First-principles data

We ran HSE06+D3(BJ) on Ga6S6TeSe2 in #12 and found that its density of states N(E) averaged over approximately EF ± 0.4 eV is 0.135 states/eV per atom.
When a neutral gold-site vacancy in Pt3Au in #166 (simulation box of 36 atoms) is calculated with HSE06 hybrid DFT, the density of states N(E) averaged over approximately EF ± 0.4 eV is 0.841 states/eV per atom.
When a neutral tungsten-site vacancy (site 3 of 3) in NbW3S5Se3 in #156 (simulation box of 36 atoms) is calculated with GFN1-xTB (tight binding), the density of states N(E) averaged over approximately EF ± 0.4 eV is 0.473 states/eV per atom.
When V3Ru in #225 is calculated with HSE06 hybrid DFT, the density of states N(E) averaged over approximately EF ± 0.4 eV is 0.526 states/eV per atom.
We ran HSE12s on zirconium at the scandium position in Sc2PdAu in #123 (site fraction 1/16) and found that its density of states N(E) averaged over approximately EF ± 0.4 eV is 0.545 states/eV per atom.
We ran DFT (PBEsol) on lead at the titanium position in L12 TiAl3 in #221 (25% Pb doping) and found that its density of states N(E) averaged over approximately EF ± 0.4 eV is 0.501 states/eV per atom.
When Mo3ReS6Te2 in #25 is calculated with HSE06+D3(BJ), the density of states N(E) averaged over approximately EF ± 0.4 eV is 0.178 states/eV per atom.
When neutral yttrium on the gallium site in Y4Ga2O in #139 (simulation box of 35 atoms) is calculated with SG4, the density of states N(E) averaged over approximately EF ± 0.4 eV is 0.677 states/eV per atom.
When a neutral platinum-site vacancy (site 4 of 5) in MoFePt14 in #123 (simulation box of 32 atoms) is calculated with r2SCAN meta-GGA, the density of states N(E) averaged over approximately EF ± 0.4 eV is 0.950 states/eV per atom, the spin polarization near EF is 2.01 %, the cell spin magnetic moment is 9.44 μB and the maximum local spin moment is 3.590 μB.
When La2CoPdC in #123 is calculated with DFT-LDA, the density of states N(E) averaged over approximately EF ± 0.4 eV is 0.569 states/eV per atom.
When a neutral interstitial oxygen atom in Sc2HfZr4Ti in #123 (simulation box of 32 atoms) is calculated with r2SCAN+D3(BJ)-ATM, the density of states N(E) averaged over approximately EF ± 0.4 eV is 1.258 states/eV per atom.
When ZrTiSe4 in #10 is calculated with optB88-vdW, the density of states N(E) averaged over approximately EF ± 0.4 eV is 0.261 states/eV per atom.